Calculations on ordered Sc₁.₅Al₀.₅BN₃ in Cm with rev-vdW-DF2 yield a first-shell ⟨d⟩ at the Sc site of 2.073 Å.